Simulation summary

La₂PdGa₁₀ intermetallic, (101)-cut slab, thickness: approx. 13 Å, indexing: ordered cell, substitution: Ge for outermost Ga by hybrid DFT (HSE06) → electron work function 4.13 eV